DFT (PBEsol) run on Cd4SSe2Te in Pm, tellurium-site phosphorus, 1 in 4 finished: lattice constant a = 7.060 Å, lattice constant b = 4.215 Å, lattice constant c = 7.522 Å, mean distance from the doped site to its 4 nearest neighbours = 2.493 Å, change in volume per atom = -2.174 %
DFT (r2SCAN) run on Cd5S2SeTe2 in Cm, tellurium-site arsenic (site 2 of 2), 1 in 6 finished: lattice constant a = 7.503 Å, lattice constant b = 4.344 Å, lattice constant c = 18.16 Å, mean distance from the doped site to its 4 nearest neighbours = 2.577 Å, change in volume per atom = -1.719 %
DFT (r2SCAN) run on Nb4CN in P21/m finished: lattice constant a = 4.920 Å, lattice constant b = 3.127 Å, lattice constant c = 10.84 Å, density = 7.917 g/cm³, mean distance to the nearest neighbour = 2.177 Å, β of the conventional cell = 90.09 °
DFT (PBE) run on Ga2Al2NP3 in Cm finished: lattice constant a = 10.38 Å, lattice constant b = 7.433 Å, lattice constant c = 7.435 Å, density = 3.478 g/cm³, mean distance to the nearest neighbour = 2.128 Å, β of the conventional cell = 90.13 °
PBE+D3(BJ) run on Mo2SSe3 in P-6m2, P substituting for S, 1 in 6 finished: lattice constant a = 3.253 Å, lattice constant c = 24.77 Å, mean distance from the doped site to its 3 nearest neighbours = 2.440 Å, change in volume per atom = -0.898 %
DFT (PBE) run on NiFe2NO in I4mm finished: lattice constant a = 2.794 Å, lattice constant c = 13.11 Å, density = 6.505 g/cm³, mean distance to the nearest neighbour = 1.938 Å, shortest distance between two atoms = 1.874 Å
DFT (PBEsol) run on AlGaLa2O6 in I4/m, lanthanum-site yttrium, 1 in 8 finished: lattice constant a = 5.373 Å, lattice constant c = 7.704 Å, mean distance from the doped site to its 12 nearest neighbours = 2.669 Å, change in volume per atom = -0.807 %
PBE+D3(BJ) run on VMoS2Se2 in P-6m2, sulfur-site chlorine, 1 in 8 finished: lattice constant a = 3.210 Å, lattice constant c = 12.15 Å, mean distance from the doped site to its 3 nearest neighbours = 2.445 Å, change in volume per atom = 0.765 %